| Compound | Symmetry | Case | Method | Result | experimental value |
|---|---|---|---|---|---|
| MnAuSb | P4/nmm | - | LDA | lattice constant a 4.576 Å; lattice constant c 5.530 Å; density 10.71 g/cm³; mean distance to the nearest neighbour 2.628 Å | - |
| titania | P3$_{2}$21 | constrained to the GeO$_{2}$ lattice | HSEsol | calculated band gap 5.10 eV | unstrained TiO2 (anatase, I41/amd): band gap 3.2 eV |